Calculated properties

- TiAg2MgSe4 (I-4), strained +1.5% in shear between [110] and [001]: DFT (LDA) calculated band gap E_g 0.96 eV
- Ag2FeSnS4 (Fmm2): OFR2 calculated band gap E_g 0.29 eV
- Ga4C3 (R-3m): HISS calculated band gap E_g 1.53 eV
- Bi2Pb3Ca2O2 (P-4m2): vdW-DF3-opt2 calculated band gap E_g 0.00 eV
- ZnMg2Te3 (P-3m1): DFT (r2SCAN) calculated band gap E_g 0.00 eV
- TiNb3 (Fm-3m): DFT (r2SCAN) calculated band gap E_g 0.00 eV
- IrCoGe2 (Pmn21), uniaxially strained by -2% along [010]: hybrid DFT (HSE06) (remark: doubtful: it relaxed to a cell whose proportions differ from the given one's by over 8%) calculated band gap E_g 0.00 eV
- In2Al3As5 (I-4m2): TM calculated band gap E_g 1.26 eV
- Cu2MgSiS2TeSe (P1): sX-LDA calculated band gap E_g 1.92 eV
- Pt3SnHfSe10 (P3m1), under 1.5 GPa: HISS calculated band gap E_g 0.00 eV
- AlLaCO (P63mc): HSE12s calculated band gap E_g 1.96 eV
- ScInN2 (R-3m), -0.75% biaxial strain in the (0001) plane: vdW-DF-cx calculated band gap E_g 0.94 eV
- trifluorosilane (Cmc21), under 6 GPa: HSE06+D3 calculated band gap E_g 10.20 eV
- AlSc2N3 (I4/mmm): hybrid DFT (HSE06) calculated band gap E_g 1.31 eV
- VRhCo4 (F-43m): DFT (PBEsol) (remark: doubtful) calculated band gap E_g 0.00 eV
- InNaTe2 (I4/mcm): DFT (r2SCAN) calculated band gap E_g 1.02 eV